Computed values

compound, case, method, remark, intrinsic-atomic-orbital (IAO) charge of Hf (ground state) [e]
HfO2/SiO2 on Si(110), Hf atom (bonded to 6 O at 1.97 to 2.53 Å; 1.9 Å from the defect's centre; 1.1 Å into the amorphous HfO2 from the SiO2/HfO2 interface nearest the channel's upper face) at an O vacancy (charge 0; 0.9 Å into the amorphous HfO2 from the SiO2/HfO2 interface nearest the channel's upper face) in a stack, HSE06, one small model of the interface, 1.24